Calculated properties

LDA gives Ga₂AlBN₄ (space group #111) a cell volume per atom of 9.3 Å^3/atom.
r2SCAN predicts that Cd5SeTe4 (space group R3m) has a lowest optical-branch frequency at the BZ center (negative for an imaginary mode) of 21.28 cm^-1, an average lattice thermal conductivity at room temperature of 4.387 W/m-K, an in-plane (⊥ c) lattice thermal conductivity at room temperature of 4.431 W/m-K and an average κ_L at room temperature (isotopically pure) of 4.447 W/m-K.